DFT results

Formula	Space group	Theory	Remark	ω_max(Γ) [1/cm]
FeRuB2	Imm2	r2SCAN	without LO-TO splitting	877
Cd2InPN4	Pmn21	PBEsol	without LO-TO splitting	890